Calculated properties

Crystal  Case  Functional  Remark  Mean length of the stretching bonds [Å]
low-cristobalite SiO2(101) (single-silanol coverage: 4.9 nm⁻²)  band of the Si-O stretch of OH bonded to Si (2 modes per cell) at the reacting site after the step Hf-O-H* + InMe3 → Hf-O-InMe2* + CH4 (earlier: HfCl4 binds at O-H and loses Cl as HCl, then H2O replaces the grafted group's Cl with OH, releasing HCl (three times)), cell area 1.6 nm²  PBEsol  the product may have lower forms  1.622
pristine Ru(0001) slab  band of the antisymmetric C-H stretch of CH3 bonded to Ga (4 modes per cell) at the reacting site after the step GaMe3 → GaMe2* + Me*, cell area 1.0 nm²  rev-vdW-DF2  the product may have lower forms  1.101